First-principles data

O vacancy–N complex near the amorphous Al₂O₃/bixbyite In₂O₃(001) interface, 7.3 Å into the bixbyite In2O3 from interface 1 by r2SCAN (remark: one site in one model; a lower electronic state wasn't relaxed; the defect moves or rebonds away from this site; an unsure charge correction; the same calculation in HSE06 missed its lab check) => ε(+5/+4) above E_V of bixbyite In₂O₃ 0.22 eV